Computed values

Sc$_2$Hf$_3$Ir$_3$Cu$_2$Sn$_2$Sb$_3$ (R3m) was studied in r2SCAN, where its r2SCAN electronic dielectric constant equals 16.91.
Within r2SCAN, Sr$_3$MgCdAs$_2$Se$_2$ (P2/m) is found to have a r2SCAN electronic dielectric constant of 6.60.
Within r2SCAN, CsTh$_2$As$_3$ (cesium thorium arsenide) (P-3m1) is found to have a r2SCAN electronic dielectric constant of 9.95.
Within r2SCAN, GaAlSb$_2$ (gallium aluminum antimonide) (I-42d) is found to have a r2SCAN electronic dielectric constant of 12.34.
Measurements on CaO (Fm-3m) find an electronic permittivity of 3.28 (square of refractive index, labelled sodium D line). Within r2SCAN, CaO (calcium oxide) (P6$_3$/mmc) is found to have a r2SCAN electronic dielectric constant of 3.56.
Zn2InGaAl2Sn2N8 (Pc) was studied in r2SCAN, where its r2SCAN electronic dielectric constant equals 5.85.
Ag$_2$CdSnS$_4$ (silver cadmium tin sulfide) (I-4) was studied in r2SCAN, where its r2SCAN electronic dielectric constant equals 6.85.
Within r2SCAN, Pb5Hf4ZrO15 (R3m) is found to have a r2SCAN electronic dielectric constant of 5.33.
Ca$_3$Mg$_5$S$_8$ (calcium magnesium sulfide) (R-3m) was studied in r2SCAN, where its r2SCAN electronic dielectric constant equals 4.87.
orthorhombic PbO was studied in r2SCAN, where its r2SCAN electronic dielectric constant equals 5.69.
Within r2SCAN, Ba4Ga2TiTeO12 (C2/m) is found to have a r2SCAN electronic dielectric constant of 4.67.
Within r2SCAN, LiBaSrMg$_2$AlN$_4$ (P2$_1$/m) is found to have a r2SCAN electronic dielectric constant of 5.57.